Relaxed structures from a DFT study of PH3 adsorbed on bare 4H-SiC(11-20)

They can include metastable forms and reference structures, such as a clean host or a free molecule. Learned potentials proposed many of the starting structures, and made any amorphous part.

A slab (C56H3PSi56), relaxed in r2SCAN+rVV10 with the first 48 atoms held:
116
Lattice="10.6518 0 0 0 10.0683 0 0 0 26" pbc="T T F"
C 5.322 3.176 5
C 10.648 3.176 5
C 0.009 8.21 5
C 5.334 8.21 5
C 3.58 0.685 5.093
C 8.906 0.686 5.093
C 1.751 5.72 5.093
C 7.077 5.72 5.093
Si 0.177 4.915 5.233
Si 5.503 4.915 5.233
Si 5.154 9.95 5.233
Si 10.48 9.95 5.233
Si 3.742 2.418 5.278
Si 9.068 2.418 5.278
Si 1.589 7.452 5.278
Si 6.915 7.453 5.278
Si 2.654 0.008 6.533
Si 7.98 0.009 6.532
C 0.896 0.635 6.545
C 6.222 0.635 6.545
Si 0.884 2.519 6.497
Si 6.21 2.519 6.497
Si 2.677 5.043 6.533
Si 8.003 5.043 6.533
C 4.435 5.669 6.545
C 9.761 5.669 6.545
Si 4.447 7.553 6.497
Si 9.773 7.553 6.497
C 2.646 3.164 6.559
C 7.971 3.164 6.558
C 2.685 8.198 6.559
C 8.011 8.198 6.559
C 3.536 0.614 8.109
C 8.862 0.615 8.109
Si 3.553 2.506 8.117
Si 8.879 2.507 8.117
C 0.009 3.133 8.095
C 5.335 3.133 8.095
Si 0.018 5.021 8.114
Si 5.344 5.021 8.114
C 1.795 5.648 8.109
C 7.121 5.649 8.109
Si 1.778 7.54 8.117
Si 7.104 7.542 8.118
C 5.322 8.167 8.096
C 10.648 8.167 8.095
Si 5.313 10.055 8.114
Si 10.639 10.055 8.114
C 0.887 0.617 9.645
C 6.213 0.62 9.638
Si 0.883 2.513 9.645
Si 6.208 2.519 9.643
C 2.659 3.142 9.646
C 7.986 3.143 9.643
Si 2.671 5.03 9.646
Si 7.99 5.029 9.648
C 9.77 5.65 9.645
Si 4.447 7.537 9.641
Si 9.774 7.544 9.643
C 2.672 8.178 9.649
C 7.998 8.178 9.645
Si 2.662 10.065 9.645
Si 7.99 10.065 9.643
C 4.449 5.649 9.652
C 3.537 0.615 11.183
C 8.866 0.614 11.177
Si 3.555 2.512 11.176
Si 8.879 2.509 11.172
C 0.01 3.131 11.196
C 5.332 3.138 11.184
Si 0.015 5.019 11.178
Si 5.336 5.026 11.212
C 1.793 5.644 11.181
C 7.115 5.647 11.182
Si 1.775 7.533 11.173
Si 7.111 7.531 11.171
C 5.334 8.174 11.194
C 10.648 8.166 11.195
Si 5.312 10.062 11.159
Si 10.641 10.056 11.175
Si 7.986 0.011 12.748
C 0.899 0.633 12.748
C 6.23 0.634 12.708
C 2.652 3.16 12.743
C 7.967 3.161 12.725
C 9.744 5.666 12.744
Si 4.441 7.523 12.726
C 2.693 8.195 12.74
C 8.005 8.2 12.721
Si 2.657 0.005 12.759
Si 0.888 2.519 12.797
Si 6.198 2.533 12.779
Si 2.691 5.044 12.759
Si 7.977 5.041 12.768
C 4.451 5.659 12.772
Si 9.77 7.548 12.788
Si 3.763 2.415 14.024
Si 9.056 2.419 14.008
Si 0.162 4.911 14.049
Si 1.574 7.449 14.009
Si 5.173 10.059 14.042
Si 7.008 7.427 14.053
Si 10.475 9.953 14.055
C 3.562 0.673 14.223
C 8.898 0.683 14.195
C 1.731 5.721 14.18
C 7.042 5.706 14.187
C 5.345 3.136 14.274
C 10.64 3.171 14.289
C 0 8.214 14.284
C 5.388 8.273 14.296
Si 5.369 4.955 14.358
H 4.83 7.907 15.165
P 4.389 5.664 16.293
H 3.487 4.577 16.411
H 5.425 5.036 17.042
